Crystal, Case, Functional, Remark, "Transition-state destabilisation relative to the clean surface, both energies referenced to the gas (positive = less stable) [eV]"
reaction Rh(acac)3* → Rh(CH3C(O)CHC(CH2)O)(acac)2* + H* on Rh(111) precovered with 0.6 acac per nm², "1.57 nm² cell, acac: acetylacetonate", RPBE//rev-vdW-DF2, -, 0.34
reaction SiH3Cl* → SiH2Cl* + H* on Si-terminated CoSi2(111) precovered with 5.4 SiCl per nm², simulation cell of 1.12 nm² in the surface plane, rev-vdW-DF2, this method missed its lab check on clean surfaces' barriers; DFT didn't follow the whole path; the clean surface's value is doubtful, 0.21
elementary step N2H4* + F* ⟶ NH2NH* + HF* on F-precovered Ir(111) at 7.8 F per nm², simulation cell of 1.03 nm² in the surface plane, r2SCAN+rVV10//rev-vdW-DF2, the same calculation in rev-vdW-DF2 missed its lab check on clean surfaces' barriers, -1.61
the reaction Ru(CO)4* → Ru(CO)3* + CO* on Ru(0001) precovered with 3.9 H per nm², 1.02 nm² cell, RPBE//rev-vdW-DF2, the search may have missed a lower arrangement of the layer; an earlier saddle may be higher; the clean surface's value is doubtful; the top lies below the separated reactants or products, 0.17
the reaction MoH2Cp2* → MoH2(Cp)* + (Cp)* on Mo(110) precovered with 1.1 (Cp) per nm², 1.75 nm² cell, RPBE//rev-vdW-DF2, "the barrier may be far too high, as the path may not begin at the reactant's lowest pose; the clean surface was searched harder than the layer; the clean surface's value is doubtful", 0.64
reaction HCl* → Cl* + H* on Al-terminated θ-CuAl2(001) precovered with 9.6 Cl per nm², simulation cell of 1.46 nm² in the surface plane, rev-vdW-DF2, this method missed its lab check on clean surfaces' barriers; the layer has a lower arrangement that the search missed; the surface itself rearranges; may include a further rebuilding of the surface; the clean surface's value is doubtful, 0.43
reaction Si2H6* + Br* → SiH3SiH2* + HBr* on Si-terminated C54-TiSi2(111) precovered with 8.8 Br per nm², simulation cell of 1.36 nm² in the surface plane, RPBE//rev-vdW-DF2, "the layer has a lower arrangement that the search missed; the barrier may be too high, as the path starts above the reactants' lowest state; the surface itself rearranges; the layer rearranges into a lower form than its reference; the search may have missed a lower arrangement of the layer; may include a further rebuilding of the surface; the layer is metastable; it binds differently on the clean surface", 2.30
the reaction MoO2Cl2* → MoO2Cl* + Cl* on Si-terminated tetragonal MoSi2(112) precovered with 7.3 O per nm², 1.24 nm² cell, optB88-vdW//rev-vdW-DF2, the same calculation in rev-vdW-DF2 missed its lab check on clean surfaces' barriers; the layer has a lower arrangement that the search missed; the surface itself rearranges; may include a further rebuilding of the surface; the clean surface's value is doubtful, -0.53